crystal	theory	remark	activation energy relative to the separately adsorbed reactants [eV]
surface reaction RhCl3(ads) + Zn(ads) → RhCl2(ads) + ZnCl(ads) on Rh(111)	r2SCAN+rVV10//rev-vdW-DF2	the same calculation in rev-vdW-DF2 missed its lab check; the slab's lower magnetic state isn't used	0.05
the reaction MoOCl3* + AlH3* → AlH3Cl* + MoOCl2* on Mo(110)	optB88-vdW//rev-vdW-DF2	the same calculation in rev-vdW-DF2 missed its lab check; only an estimate, as no saddle converged; further bonds break past the saddle	0.93